## As2 Se1 Te2 (R3̄m)
MACE-MPA-0+D3(BJ) (machine-learned potential) results
Voigt–Reuss–Hill shear modulus: 14.04 GPa
Young's modulus E in the Hill approximation: 36.46 GPa
elastic modulus C11: 76.94 GPa
elastic modulus C12: 26.74 GPa
elastic modulus C13: 20.63 GPa
elastic modulus C33: 25.89 GPa

## At1 Tl1 (Fm3̄m)
DD-r2SCANH results
calculated energy band gap: 2.7 eV

## ordered AlAs₀.₈Sb₀.₂ (I4̄m2)
HSE06 results
enthalpy of formation: -0.5 eV atom⁻¹

## Fe1 Mg1 Pt2 (P4/mmm)
SevenNet-l3i5 (machine-learned potential) results
remark: doubtful: it relaxed to a cell whose proportions differ from the given one's by over 8%
wavenumber of the lowest-lying optical phonon at the Brillouin zone centre (negative if imaginary): 68.38 cm⁻¹

## P1 Pt1 Sr1 (P6̄m2)
r2SCAN results
V/N: 22 A^3/atom

## O5 Ta2 (Pmmn)
rVV10 results
remark: doubtful
cell length c: 3.900 Å

## Au2 Sc3 Zn1 (P4/mmm)
r2SCAN results
remark: without LO-TO splitting
highest phonon wavenumber at q = 0 (without LO–TO splitting): 234 cm⁻¹

## vacancy-ordered double perovskite Cs₂HfBr₆, initial structure: I4/m
PET-OMAD-S (machine-learned potential) results
structural energy difference relative to the Fm3̄m form: 0.04 meV atom⁻¹

## Ga2 Mg1 Se4 (I4̄)
HSE06 results
enthalpy of formation: -0.9 eV atom⁻¹

## Be1 Mg1 O4 Zn2 (I4̄2m)
PBEsol results
elastic modulus C13: 135.1 GPa
elastic modulus C33: 181.8 GPa
elastic modulus C44: 91.10 GPa
Voigt-Reuss-Hill Poisson ratio ν_VRH: 0.334
longitudinal sound speed in the polycrystalline material: 7.099 km/s
aggregate shear-wave velocity V_S: 3.543 km/s

## Ag1 S4 Sn2 Y1 (P2/m), uniaxially strained by +1% along [001]
r2SCAN results
V/N: 23 A^3/atom

## V2MoO8 (Cmm2)
DD-r2SCANH results
calculated energy band gap: 2.6 eV